Calculated properties

[PBEsol on HSE06 geometries] SiO2/4H-SiC(11-20) interface, Si vacancy (charge -1; spin moment 1 μB; 2.2 Å into the 4H-SiC from the interface; nearest its centre are C at 0.5 Å, C at 1.6 Å and C at 1.7 Å) in a stack (remark: atoms' shifts narrowly missed their lab check; one small model of the interface; includes a wider rearrangement of the stack; atoms move off their sites): initial-state C 1s BE with the defect minus that without it, for one atom 3.2 Å from the defect center = -0.33 eV